DFT results

Formula, Symmetry, System, Method, Ag–S nearest-neighbour bond length for charge +3 [angstrom], Ag–S nearest-neighbour bond length for charge +1 [angstrom], Ag–S nearest-neighbour bond length for charge -1 [angstrom]
stibnite Sb2S3, Pnma, interstitial Ag atom, r²SCAN+rVV10, 2.44, 2.38, 2.50